Computed values

Compound & Space group & Case & Theory & Remark & Formation energy [eV per atom] \\
\hline
BaNi3Zn2 & P6/mmm, No. 191 & - & PBEsol & - & -0.14 \\
Hf2ZrSnS8 & Pm, No. 6 & nanosheet, 1-layer-thick film & PET-OMAD-S+D3(BJ) (machine-learned potential) & - & -1.27 \\
Cu4Al4S4TeSe3 & Pm, No. 6 & - & PBEsol & - & -0.60 \\
WTiO4 & I4_1md, No. 109 & - & LDA & doubtful: it includes the strain energy of another functional's geometry & -2.80 \\
Ti3VTe8 & R-3m, No. 166 & - & PET-OMat-S (machine-learned potential) & doubtful: it includes the strain energy of another functional's geometry & -0.60 \\
Nb2Mo2O11 & R-3m & - & r2SCAN+D3(BJ) & - & -2.44 \\
VRh2Pt & Ama2, No. 40 & - & PET-OMat-S (machine-learned potential) & - & -0.44 \\
SrZnGa2 & Cmcm & - & PBEsol & - & -0.35 \\
Zn3Sb2O6 & P2_1/c, No. 14 & - & HSE06 & doubtful: it includes the strain energy of another functional's geometry & -1.42 \\
Zr8Zn3CdO2 & P1, No. 1 & - & vdW-DF-cx & doubtful: it includes the strain energy of another functional's geometry & -0.97 \\
NiCuAl4 & P-3m1, No. 164 & - & PBEsol & - & -0.20 \\
Ba2Hf3O8 & C2/m, No. 12 & - & SevenNet-0 (machine-learned potential) & - & -3.39 \\
PdAu2In & I-4m2, No. 119 & - & r2SCAN+D3(BJ) & - & -0.31 \\
Ba3Au2In7 & R-3m, No. 166 & - & PBEsol & - & -0.49 \\
Ti6GeSi2 & P-62m, No. 189 & - & SG4 & doubtful: it includes the strain energy of another functional's geometry & -0.74 \\
Sr2IrCd2 & C2/m & - & HSE06 & - & -0.25 \\
InGa3Se4 & Cm & - & SCAN+rVV10 & doubtful: it includes the strain energy of another functional's geometry & -0.59 \\
Bi2PoSe2 & R3m, No. 160 & - & HSE06+D3(BJ) & doubtful: it includes the strain energy of another functional's geometry & -0.34 \\
Ru6GaGe & P-6m2, No. 187 & - & MS-B86bl & - & 0.09 \\
La2PdAgGe2 & P-6m2, No. 187 & - & r2SCAN+D3(BJ)+SOC & doubtful: it includes the strain energy of another functional's geometry & -0.85 \\
MgZnAl & P-62m, No. 189 & - & r2SCAN & - & -0.07 \\
SrCuAsF & P4/nmm, No. 129 & - & HSE06 & doubtful: it includes the strain energy of another functional's geometry & -1.85 \\
Y5ScN6 & C2/m, No. 12 & - & PET-MAD-S 1.6 (machine-learned potential) & - & -2.01 \\
Ba3In2Sn3 & Cmcm, No. 63 & - & LDA & doubtful: it includes the strain energy of another functional's geometry & -0.62 \\